At the r²SCAN level, HfSiY$_2$ (space group P4/mbm) shows a net magnetic moment μ of 0.06 Bohr magnetons per atom. At the r2SCAN+rVV10 level, AlBiSi$_2$ (space group Pmm2) shows a calculated electronic band gap of 0.00 eV. According to HSE, GeO$_3$Ti (space group R$\bar{3}$) has a calculated electronic band gap of 1.99 eV. At the r²SCAN level, the (110) surface plane of Ba$_2$CuHgO$_4$ (space group P4/mmm) shows an ionization potential (IP) of 4.20 eV. According to r2SCAN+U, MoNaO$_2$ (space group R$\bar{3}$m) has a cell volume per atom of 11.7 Å³ per atom. At the r2SCAN+rVV10 level, the (11$\bar{1}$) surface plane of Br$_4$LiTl (space group P2$_1$/c) shows a surface energy of 0.22 J/m^2. At the r²SCAN level, CrHfSn$_2$ (space group P4/nmm) (spin-restricted) shows a cell volume per atom of 19.6 Å³ per atom. At the r2SCAN+U level, F$_6$LiV$_2$ (space group P4$_2$/mnm) shows a calculated electronic band gap of 0.00 eV. At the r2SCAN+U level, HfW4O12 (space group P-1) shows a cell volume per atom of 12.5 Å³ per atom. According to r2SCAN+U, Cu$_4$Fe$_2$O$_5$ (space group C2) has a heat of formation of -0.99 eV per atom. At the r²SCAN level, CrGaNV (space group P6$_3$mc) shows a heat of formation of -0.66 eV per atom. According to r²SCAN, B$_6$CeFeMn (space group Pmmm) has a calculated electronic band gap of 0.00 eV. At the r²SCAN level, Li$_3$Nb$_2$O$_6$ (space group R32) shows a theoretical density of 4.64 g/cm³, a signed distance to the hull of all other phases (positive above) of 86 meV per atom, an E$_{coh}$ of 5.76 eV per atom and a density of states at the Fermi energy of 0.21 per eV per atom. At the r²SCAN level, the (001) surface plane of AsFe$_2$Se$_3$ (space group Pm) shows a surface energy of 0.76 J/m^2. At the r²SCAN level, Ba$_3$O$_5$Zr (space group C2) shows a heat of formation of -3.23 eV per atom. At the r²SCAN level, the (105) surface plane of Ni$_2$Pd$_3$ (space group I4/mmm) shows an E$_{vac}$ − E$_F$ of 4.77 eV. At the r2SCAN+rVV10 level, MoNi2ZnP3 (space group R3m) shows a theoretical density of 6.57 g/cm³, a signed distance to the hull of all other phases (positive above) of 136 meV per atom, an E$_{coh}$ of 4.41 eV per atom and a density of states at the Fermi energy of 0.35 per eV per atom. According to r²SCAN, MoPd$_5$Te (space group P4/mmm) has a maximum on-site magnetic moment of 1.36 μ_B, a saturation magnetization of 0.00 T, an abs(P(E$_F$)) of 0.00 % and an E(lowest non-FM order) − E(FM) of -15 meV per magnetic atom. At the HSE level, BBe$_3$O$_4$ (space group P$\bar{4}$2m) shows a calculated smallest direct gap of 6.15 eV, a theoretical density of 2.66 g/cm³ and a signed distance to the hull of all other phases (positive above) of 142 meV per atom. At the r2SCAN+rVV10 level, zinc-blende AgI shows a net magnetic moment μ of 0.00 Bohr magnetons per atom. According to r2SCAN+rVV10, AlAs$_3$Mn$_3$ (space group P2$_1$/m) has a cell volume per atom of 16.7 Å³ per atom. At the the RPA on formation and cohesion (on r2SCAN's orbitals) level, Ge$_6$PtRh$_6$Y$_4$ (space group Im$\bar{3}$m) shows a formation energy E$_f$ at the RPA level of -1.01 eV per atom and a cohesive energy E$_{coh}$ from ACFDT-RPA of 5.70 eV per atom. As measured, LiMn2O4 (spinel, Fd-3m) has a density of 4.2 g/cm³ (theoretical (X-ray) density). At the r2SCAN+U level, CaFe2O4-type LiMn$_2$O$_4$ shows a theoretical density of 4.48 g/cm³. At the r2SCANh level, CuF$_7$Ni (space group P$\bar{1}$) shows a cell volume per atom of 12.2 Å³ per atom.